Relaxed structures from a DFT study of H2 adsorbed on Al-terminated γ-TiAl(110) precovered with 8.8 H per nm²

They can include metastable forms and reference structures, such as a clean host or a free molecule. Learned potentials proposed many of the starting structures, and made any amorphous part.

A slab (Al48H14Ti36), relaxed in rev-vdW-DF2 with the first 48 atoms held:
98
Lattice="12.1905 0 0 -4.0635 11.2331 0 0 0 25" pbc="T T F"
Al 0 1.404 6
Al 4.064 1.404 6
Al 8.127 1.404 6
Al 0 4.212 6
Al 4.064 4.212 6
Al 8.127 4.212 6
Al 0 7.021 6
Al 4.064 7.021 6
Al 8.127 7.021 6
Al 0 9.829 6
Al 4.064 9.829 6
Al 8.127 9.829 6
Ti 2.032 0 7.404
Ti 6.095 0 7.404
Ti 10.159 0 7.404
Ti 2.032 2.808 7.404
Ti 6.095 2.808 7.404
Ti 10.159 2.808 7.404
Ti -2.032 5.617 7.404
Ti 2.032 5.617 7.404
Ti 6.095 5.617 7.404
Ti -2.032 8.425 7.404
Ti 2.032 8.425 7.404
Ti 6.095 8.425 7.404
Al 0 1.404 8.808
Al 4.064 1.404 8.808
Al 8.127 1.404 8.808
Al 0 4.212 8.808
Al 4.064 4.212 8.808
Al 8.127 4.212 8.808
Al 0 7.021 8.808
Al 4.064 7.021 8.808
Al 8.127 7.021 8.808
Al 0 9.829 8.808
Al 4.064 9.829 8.808
Al 8.127 9.829 8.808
Ti 2.032 0 10.212
Ti 6.095 0 10.212
Ti 10.159 0 10.212
Ti 2.032 2.808 10.212
Ti 6.095 2.808 10.212
Ti 10.159 2.808 10.212
Ti -2.032 5.617 10.212
Ti 2.032 5.617 10.212
Ti 6.095 5.617 10.212
Ti -2.032 8.425 10.212
Ti 2.032 8.425 10.212
Ti 6.095 8.425 10.212
Al -0.003 1.404 11.603
Al 4.061 1.404 11.603
Al 8.124 1.404 11.603
Al -0.003 4.212 11.603
Al 4.061 4.212 11.603
Al 8.124 4.212 11.603
Al -0.003 7.02 11.603
Al 4.061 7.02 11.603
Al 8.124 7.02 11.603
Al -0.003 9.829 11.603
Al 4.061 9.829 11.603
Al 8.124 9.829 11.603
Ti 2.05 -0.001 13.055
Ti 6.114 -0.001 13.056
Ti 2.051 2.808 13.055
Ti 6.113 2.808 13.055
Ti 10.177 2.807 13.056
Ti -2.014 5.615 13.055
Ti 2.05 5.616 13.055
Ti 6.114 5.616 13.055
Ti -2.013 8.424 13.055
Ti 2.05 8.424 13.055
Ti 6.113 8.425 13.055
Ti 6.113 11.232 13.052
Al -0.05 1.403 14.328
H 1.795 1.403 14.328
Al 4.013 1.404 14.329
H 5.857 1.404 14.328
Al 8.076 1.403 14.328
H 9.922 1.401 14.329
Al -0.051 4.212 14.329
H 1.795 4.212 14.329
Al 4.013 4.212 14.329
H 5.859 4.212 14.328
Al 8.076 4.212 14.329
H 9.922 4.211 14.329
H -2.269 7.019 14.328
Al -0.051 7.02 14.329
H 1.794 7.02 14.329
Al 4.013 7.02 14.329
H 5.859 7.021 14.328
Al 8.076 7.021 14.329
H -2.267 9.828 14.328
Al -0.05 9.829 14.329
H 1.794 9.828 14.329
Al 4.013 9.829 14.327
H 5.859 9.83 14.331
Al 8.078 9.829 14.327
H 6.055 10.791 17.266
H 5.899 10.625 17.983

A slab (Al48H14Ti36), relaxed in rev-vdW-DF2 with the first 48 atoms held:
98
Lattice="12.1905 0 0 -4.0635 11.2331 0 0 0 25" pbc="T T F"
Al 0 1.404 6
Al 4.064 1.404 6
Al 8.127 1.404 6
Al 0 4.212 6
Al 4.064 4.212 6
Al 8.127 4.212 6
Al 0 7.021 6
Al 4.064 7.021 6
Al 8.127 7.021 6
Al 0 9.829 6
Al 4.064 9.829 6
Al 8.127 9.829 6
Ti 2.032 0 7.404
Ti 6.095 0 7.404
Ti 10.159 0 7.404
Ti 2.032 2.808 7.404
Ti 6.095 2.808 7.404
Ti 10.159 2.808 7.404
Ti -2.032 5.617 7.404
Ti 2.032 5.617 7.404
Ti 6.095 5.617 7.404
Ti -2.032 8.425 7.404
Ti 2.032 8.425 7.404
Ti 6.095 8.425 7.404
Al 0 1.404 8.808
Al 4.064 1.404 8.808
Al 8.127 1.404 8.808
Al 0 4.212 8.808
Al 4.064 4.212 8.808
Al 8.127 4.212 8.808
Al 0 7.021 8.808
Al 4.064 7.021 8.808
Al 8.127 7.021 8.808
Al 0 9.829 8.808
Al 4.064 9.829 8.808
Al 8.127 9.829 8.808
Ti 2.032 0 10.212
Ti 6.095 0 10.212
Ti 10.159 0 10.212
Ti 2.032 2.808 10.212
Ti 6.095 2.808 10.212
Ti 10.159 2.808 10.212
Ti -2.032 5.617 10.212
Ti 2.032 5.617 10.212
Ti 6.095 5.617 10.212
Ti -2.032 8.425 10.212
Ti 2.032 8.425 10.212
Ti 6.095 8.425 10.212
Al 0.009 1.411 11.63
Al 4.071 1.41 11.588
Al 8.104 1.387 11.607
Al -0.004 4.198 11.635
Al 4.096 4.226 11.601
Al 8.098 4.215 11.604
Al -0.008 6.981 11.608
Al 4.056 7.043 11.61
Al 8.136 7.042 11.609
Al 0 9.814 11.585
Al 4.036 9.827 11.622
Al 8.154 9.845 11.625
Ti 6.096 2.78 13.045
Ti 6.112 5.692 13.044
Ti 6.121 8.478 13.048
Ti 10.152 0.012 13.054
Ti 2.118 2.818 13.053
Ti 10.073 2.791 13.067
Ti 2.099 5.604 13.054
Ti 10.09 5.591 13.073
Ti -1.92 8.423 13.078
Ti 1.931 8.401 13.08
Ti -1.898 11.227 13.075
Ti 1.925 11.193 13.076
Al 0.018 1.42 14.299
H 2.123 1.412 14.35
H 5.965 1.378 14.334
Al 8.044 1.352 14.331
Al -0.002 4.166 14.289
H 2.363 4.215 14.34
Al -0.039 6.9 14.326
H -2.196 7.018 14.348
Al 4.038 7.076 14.321
H 5.936 7.084 14.328
Al 8.101 7.092 14.333
Al 4.006 9.82 14.315
H 5.917 9.856 14.345
Al 8.152 9.877 14.303
Al 4.072 1.432 14.352
H 9.918 1.392 14.358
Al 4.217 4.244 14.361
Al 7.943 4.222 14.378
H 9.769 4.192 14.354
H 1.83 6.989 14.363
H -1.894 9.825 14.375
H 1.771 9.798 14.366
Al -0.033 9.797 14.758
H -0.007 9.796 16.365
H 1.411 7.78 17.48
H 1.75 7.136 17.673

A slab (Al48H14Ti36), relaxed in rev-vdW-DF2 with the first 48 atoms held:
98
Lattice="12.1905 0 0 -4.0635 11.2331 0 0 0 25" pbc="T T F"
Al 0 1.404 6
Al 4.064 1.404 6
Al 8.127 1.404 6
Al 0 4.212 6
Al 4.064 4.212 6
Al 8.127 4.212 6
Al 0 7.021 6
Al 4.064 7.021 6
Al 8.127 7.021 6
Al 0 9.829 6
Al 4.064 9.829 6
Al 8.127 9.829 6
Ti 2.032 0 7.404
Ti 6.095 0 7.404
Ti 10.159 0 7.404
Ti 2.032 2.808 7.404
Ti 6.095 2.808 7.404
Ti 10.159 2.808 7.404
Ti -2.032 5.617 7.404
Ti 2.032 5.617 7.404
Ti 6.095 5.617 7.404
Ti -2.032 8.425 7.404
Ti 2.032 8.425 7.404
Ti 6.095 8.425 7.404
Al 0 1.404 8.808
Al 4.064 1.404 8.808
Al 8.127 1.404 8.808
Al 0 4.212 8.808
Al 4.064 4.212 8.808
Al 8.127 4.212 8.808
Al 0 7.021 8.808
Al 4.064 7.021 8.808
Al 8.127 7.021 8.808
Al 0 9.829 8.808
Al 4.064 9.829 8.808
Al 8.127 9.829 8.808
Ti 2.032 0 10.212
Ti 6.095 0 10.212
Ti 10.159 0 10.212
Ti 2.032 2.808 10.212
Ti 6.095 2.808 10.212
Ti 10.159 2.808 10.212
Ti -2.032 5.617 10.212
Ti 2.032 5.617 10.212
Ti 6.095 5.617 10.212
Ti -2.032 8.425 10.212
Ti 2.032 8.425 10.212
Ti 6.095 8.425 10.212
Al -0.003 1.404 11.603
Al 4.061 1.404 11.603
Al 8.124 1.404 11.603
Al -0.003 4.213 11.603
Al 4.061 4.212 11.603
Al 8.124 4.212 11.603
Al -0.003 7.021 11.603
Al 4.061 7.02 11.603
Al 8.124 7.02 11.603
Al -0.003 9.829 11.603
Al 4.061 9.829 11.603
Al 8.124 9.829 11.603
Ti 2.05 -0.001 13.056
Ti 6.113 -0.001 13.052
Ti 10.178 -0.001 13.055
Ti 2.05 2.808 13.055
Ti 6.113 2.807 13.056
Ti 10.178 2.808 13.055
Ti -2.013 5.616 13.055
Ti 2.05 5.616 13.055
Ti 6.113 5.615 13.055
Ti -2.014 8.424 13.055
Ti 2.05 8.425 13.056
Ti 6.114 8.424 13.055
Al -0.05 1.404 14.329
H 1.794 1.404 14.328
Al 4.013 1.404 14.327
H 5.859 1.401 14.33
Al 8.077 1.403 14.327
H 9.923 1.404 14.328
Al -0.05 4.213 14.329
H 1.795 4.212 14.328
Al 4.013 4.212 14.329
H 5.858 4.211 14.329
Al 8.076 4.212 14.329
H 9.922 4.212 14.328
H -2.269 7.02 14.328
Al -0.05 7.021 14.329
H 1.795 7.02 14.329
Al 4.013 7.021 14.329
H 5.858 7.02 14.328
Al 8.076 7.02 14.329
H -2.269 9.828 14.328
Al -0.051 9.829 14.327
H 1.796 9.831 14.33
Al 4.014 9.829 14.328
H 5.86 9.828 14.328
Al 8.076 9.829 14.329
H 6.087 0.007 17.257
H 5.921 0.009 17.991

A slab (Al48H14Ti36), relaxed in rev-vdW-DF2 with the first 48 atoms held:
98
Lattice="12.1905 0 0 -4.0635 11.2331 0 0 0 25" pbc="T T F"
Al 0 1.404 6
Al 4.064 1.404 6
Al 8.127 1.404 6
Al 0 4.212 6
Al 4.064 4.212 6
Al 8.127 4.212 6
Al 0 7.021 6
Al 4.064 7.021 6
Al 8.127 7.021 6
Al 0 9.829 6
Al 4.064 9.829 6
Al 8.127 9.829 6
Ti 2.032 0 7.404
Ti 6.095 0 7.404
Ti 10.159 0 7.404
Ti 2.032 2.808 7.404
Ti 6.095 2.808 7.404
Ti 10.159 2.808 7.404
Ti -2.032 5.617 7.404
Ti 2.032 5.617 7.404
Ti 6.095 5.617 7.404
Ti -2.032 8.425 7.404
Ti 2.032 8.425 7.404
Ti 6.095 8.425 7.404
Al 0 1.404 8.808
Al 4.064 1.404 8.808
Al 8.127 1.404 8.808
Al 0 4.212 8.808
Al 4.064 4.212 8.808
Al 8.127 4.212 8.808
Al 0 7.021 8.808
Al 4.064 7.021 8.808
Al 8.127 7.021 8.808
Al 0 9.829 8.808
Al 4.064 9.829 8.808
Al 8.127 9.829 8.808
Ti 2.032 0 10.212
Ti 6.095 0 10.212
Ti 10.159 0 10.212
Ti 2.032 2.808 10.212
Ti 6.095 2.808 10.212
Ti 10.159 2.808 10.212
Ti -2.032 5.617 10.212
Ti 2.032 5.617 10.212
Ti 6.095 5.617 10.212
Ti -2.032 8.425 10.212
Ti 2.032 8.425 10.212
Ti 6.095 8.425 10.212
Al 0.002 1.392 11.602
Al 4.059 1.385 11.602
Al 8.136 1.437 11.62
Al 0.04 4.217 11.605
Al 4.03 4.201 11.595
Al 8.124 4.225 11.641
Al 0.031 7.034 11.613
Al 4.056 7.027 11.584
Al 8.107 7 11.639
Al 0.013 9.819 11.612
Al 8.11 9.802 11.612
Al 4.072 9.858 11.596
Ti 2.018 2.742 13.039
Ti -2.077 11.169 13.045
Ti 6.089 0.029 13.051
Ti 10.147 0.021 13.063
Ti 6.014 2.828 13.051
Ti 10.236 2.841 13.075
Ti -1.935 5.618 13.071
Ti 5.93 5.615 13.087
Ti 2.096 5.669 13.06
Ti -2.042 8.388 13.058
Ti 5.967 8.401 13.078
Ti 2.136 8.457 13.069
H 2.19 1.335 14.31
Al 0.065 1.359 14.346
Al 4.071 1.358 14.326
H 6.271 1.433 14.33
H 10.416 1.417 14.344
Al 8.161 1.492 14.318
Al 8.117 4.251 14.287
Al 8.107 6.963 14.296
Al 0.092 7.065 14.331
H 2.235 7.061 14.35
H -1.813 9.791 14.332
Al 0.058 9.815 14.317
H 6.234 9.825 14.33
Al 8.131 9.754 14.322
H 2.273 9.87 14.343
Al 4.11 9.913 14.346
Al 0.218 4.222 14.378
Al 3.893 4.165 14.369
H 5.729 4.204 14.369
H 10.582 4.227 14.362
H -1.781 7.016 14.364
H 5.886 7.014 14.385
Al 4.052 7.042 14.759
H 4.032 7.041 16.365
H 5.273 4.838 17.497
H 5.551 4.154 17.645

A slab (Al48H14Ti36), relaxed in rev-vdW-DF2 with the first 48 atoms held:
98
Lattice="12.1905 0 0 -4.0635 11.2331 0 0 0 25" pbc="T T F"
Al 0 1.404 6
Al 4.064 1.404 6
Al 8.127 1.404 6
Al 0 4.212 6
Al 4.064 4.212 6
Al 8.127 4.212 6
Al 0 7.021 6
Al 4.064 7.021 6
Al 8.127 7.021 6
Al 0 9.829 6
Al 4.064 9.829 6
Al 8.127 9.829 6
Ti 2.032 0 7.404
Ti 6.095 0 7.404
Ti 10.159 0 7.404
Ti 2.032 2.808 7.404
Ti 6.095 2.808 7.404
Ti 10.159 2.808 7.404
Ti -2.032 5.617 7.404
Ti 2.032 5.617 7.404
Ti 6.095 5.617 7.404
Ti -2.032 8.425 7.404
Ti 2.032 8.425 7.404
Ti 6.095 8.425 7.404
Al 0 1.404 8.808
Al 4.064 1.404 8.808
Al 8.127 1.404 8.808
Al 0 4.212 8.808
Al 4.064 4.212 8.808
Al 8.127 4.212 8.808
Al 0 7.021 8.808
Al 4.064 7.021 8.808
Al 8.127 7.021 8.808
Al 0 9.829 8.808
Al 4.064 9.829 8.808
Al 8.127 9.829 8.808
Ti 2.032 0 10.212
Ti 6.095 0 10.212
Ti 10.159 0 10.212
Ti 2.032 2.808 10.212
Ti 6.095 2.808 10.212
Ti 10.159 2.808 10.212
Ti -2.032 5.617 10.212
Ti 2.032 5.617 10.212
Ti 6.095 5.617 10.212
Ti -2.032 8.425 10.212
Ti 2.032 8.425 10.212
Ti 6.095 8.425 10.212
Al -0.003 1.404 11.603
Al 4.061 1.404 11.603
Al 8.124 1.404 11.603
Al -0.003 4.212 11.603
Al 4.061 4.212 11.603
Al 8.124 4.212 11.603
Al -0.003 7.02 11.603
Al 4.061 7.02 11.603
Al 8.124 7.02 11.603
Al -0.003 9.829 11.603
Al 4.061 9.829 11.603
Al 8.124 9.829 11.603
Ti 2.05 0 13.054
Ti 10.178 0 13.054
Ti 2.05 2.808 13.055
Ti 6.113 2.808 13.055
Ti 10.177 2.808 13.055
Ti -2.014 5.616 13.055
Ti 2.05 5.617 13.055
Ti 6.114 5.616 13.055
Ti -2.013 8.424 13.056
Ti 2.05 8.425 13.053
Ti 6.114 8.424 13.055
Ti 2.05 11.232 13.056
Al -0.05 1.404 14.329
H 1.795 1.404 14.328
Al 4.013 1.404 14.329
H 5.858 1.403 14.329
Al 8.076 1.403 14.329
H 9.922 1.403 14.328
Al -0.05 4.213 14.329
H 1.795 4.212 14.328
Al 4.013 4.213 14.329
H 5.858 4.212 14.328
Al 8.076 4.212 14.329
H 9.922 4.212 14.329
H -2.269 7.02 14.328
Al -0.051 7.021 14.328
H 1.796 7.022 14.33
Al 4.014 7.021 14.327
H 5.859 7.02 14.328
Al 8.076 7.02 14.329
H -2.269 9.829 14.328
Al -0.051 9.829 14.328
H 1.795 9.826 14.33
Al 4.014 9.829 14.327
H 5.86 9.829 14.328
Al 8.076 9.829 14.329
H 2.096 8.508 17.295
H 1.925 8.545 18.027

A slab (Al48H12Ti36), relaxed in rev-vdW-DF2 with the first 48 atoms held:
96
Lattice="12.1905 0 0 -4.0635 11.2331 0 0 0 25" pbc="T T F"
Al 0 1.404 6
Al 4.064 1.404 6
Al 8.127 1.404 6
Al 0 4.212 6
Al 4.064 4.212 6
Al 8.127 4.212 6
Al 0 7.021 6
Al 4.064 7.021 6
Al 8.127 7.021 6
Al 0 9.829 6
Al 4.064 9.829 6
Al 8.127 9.829 6
Ti 2.032 0 7.404
Ti 6.095 0 7.404
Ti 10.159 0 7.404
Ti 2.032 2.808 7.404
Ti 6.095 2.808 7.404
Ti 10.159 2.808 7.404
Ti -2.032 5.617 7.404
Ti 2.032 5.617 7.404
Ti 6.095 5.617 7.404
Ti -2.032 8.425 7.404
Ti 2.032 8.425 7.404
Ti 6.095 8.425 7.404
Al 0 1.404 8.808
Al 4.064 1.404 8.808
Al 8.127 1.404 8.808
Al 0 4.212 8.808
Al 4.064 4.212 8.808
Al 8.127 4.212 8.808
Al 0 7.021 8.808
Al 4.064 7.021 8.808
Al 8.127 7.021 8.808
Al 0 9.829 8.808
Al 4.064 9.829 8.808
Al 8.127 9.829 8.808
Ti 2.032 0 10.212
Ti 6.095 0 10.212
Ti 10.159 0 10.212
Ti 2.032 2.808 10.212
Ti 6.095 2.808 10.212
Ti 10.159 2.808 10.212
Ti -2.032 5.617 10.212
Ti 2.032 5.617 10.212
Ti 6.095 5.617 10.212
Ti -2.032 8.425 10.212
Ti 2.032 8.425 10.212
Ti 6.095 8.425 10.212
Al 0.002 1.391 11.601
Al 4.059 1.385 11.603
Al 8.136 1.437 11.619
Al 0.04 4.217 11.605
Al 4.031 4.201 11.596
Al 8.124 4.225 11.641
Al 0.031 7.034 11.613
Al 4.056 7.027 11.585
Al 8.107 7 11.639
Al 0.013 9.819 11.612
Al 8.11 9.802 11.612
Al 4.072 9.858 11.595
Ti 2.017 2.742 13.038
Ti -2.077 11.169 13.045
Ti 6.09 0.029 13.051
Ti 10.147 0.02 13.062
Ti 6.015 2.827 13.054
Ti 10.237 2.84 13.074
Ti -1.934 5.619 13.07
Ti 5.931 5.617 13.089
Ti 2.095 5.67 13.057
Ti -2.042 8.388 13.058
Ti 5.967 8.401 13.078
Ti 2.136 8.456 13.068
H 2.19 1.336 14.31
Al 0.065 1.359 14.345
Al 4.071 1.358 14.326
H 6.272 1.431 14.331
H 10.416 1.417 14.343
Al 8.162 1.491 14.316
Al 8.119 4.251 14.286
Al 8.107 6.963 14.294
Al 0.093 7.065 14.33
H 2.235 7.06 14.348
H -1.812 9.791 14.332
Al 0.058 9.815 14.317
H 6.233 9.825 14.33
Al 8.131 9.754 14.321
H 2.274 9.869 14.343
Al 4.11 9.912 14.346
Al 0.219 4.223 14.378
Al 3.891 4.167 14.371
H 5.726 4.205 14.367
H 10.582 4.227 14.361
H -1.78 7.016 14.363
H 5.886 7.016 14.386
Al 4.052 7.042 14.765
H 4.028 7.045 16.37
